| formula | symmetry | theory | CBM effective mass [m0] |
|---|---|---|---|
| FeO3Sc | Pnma, no. 62 | r2SCAN+U | 3.40 |
| AuF3H2K6 | C2/m, no. 12 | r2SCAN | 0.61 |
| Cl5Fr3Mn | I4/mcm, no. 140 | r2SCAN+U+rVV10 | 0.37 |
| Ac3K3NpS8 | R-3m, no. 166 | r2SCAN+rVV10 | 5.60 |
| TlPuSn2Cl8 | P-1 | r2SCAN+rVV10 | 13.00 |
| RuBrCl5 | C2/c | r2SCAN+rVV10 | 10.00 |
| GaSb3SnZn | Imm2, no. 44 | HSE06 with spin–orbit coupling | 0.05 |
| AuNa3Te2 | R-3c, no. 167 | r2SCAN+rVV10 | 0.31 |
| AlGeS | R-3m, no. 166 | r2SCAN+rVV10 | 0.56 |
| BaF8Na2Th | C2, no. 5 | r2SCAN | 0.75 |
| CrF6Fr2K | Fm-3m, no. 225 | r2SCAN+U | 5.00 |
| C16H16N2O3 | P-1, no. 2 | r2SCAN+rVV10 | 5.80 |
| RuSbO4 | I41md | r2SCAN | 0.56 |
| TlPbMnBr5 | C2/c | r2SCAN+U+rVV10 | 1.00 |
| F6FrK5 | C2/m, no. 12 | r2SCAN | 0.50 |
| Li4HoSc3Se8 | R-3m | r2SCAN | 0.67 |
| C4H7BF2N2O2 | P21/c | r2SCAN+rVV10 | 12.00 |
| H3KNa2 | P-3m1, no. 164 | r2SCAN | 0.54 |
| AgCl2Li | P-4m2, no. 115 | r2SCAN | 0.45 |
| Li8NpTe6 | R-3, no. 148 | r2SCAN+rVV10 | 7.90 |
| C14H2F10N2 | P21/c | r2SCAN+rVV10 | 2.80 |
| C13H8CuN7S | P2_1/m, no. 11 | r2SCAN+rVV10 | 26.00 |
| Ba2H6LiTc | P-3m1, no. 164 | r2SCAN | 1.30 |
| ordered MnTe0.75Se0.25 | P-6m2, no. 187 | r2SCAN | 0.88 |
| beryllium diphosphide | C2/c, no. 15 | r2SCAN | 0.47 |
| Cl6CrGeTl | P312, no. 149 | r2SCAN+U+rVV10 | 5.40 |
| O6RuSrV | P3, no. 143 | r2SCAN | 26.00 |
| Li2MgO4V | P2/m, no. 10 | r2SCAN+U | 5.40 |
| HgCd2S3 | Cc | r2SCAN+rVV10 | 0.12 |
| Cs5AlH8 | I-4 | r2SCAN+rVV10 | 1.70 |
| Cl4CsHg2In | P1, no. 1 | r2SCAN+rVV10 | 1.20 |
| BiO6PbPu | P-31c, no. 163 | r2SCAN | 18.00 |